First-principles data

anisotropic Eliashberg theory in PBEsol run on InLi3 [Fm-3m, no. 225] finished: superconducting temperature by anisotropic Eliashberg theory = 1.1 K
anisotropic Eliashberg theory in PBEsol run on AgLuPb [F-43m, no. 216] finished: superconducting temperature by anisotropic Eliashberg theory = 0.0 K
anisotropic Eliashberg theory in PBEsol run on CaLa3P2Te2 [R-3m, no. 166] finished: superconducting temperature by anisotropic Eliashberg theory = 0.0 K
anisotropic Eliashberg theory in PBEsol run on InOSc3 [Pm-3m, no. 221] finished: superconducting temperature by anisotropic Eliashberg theory = 0.0 K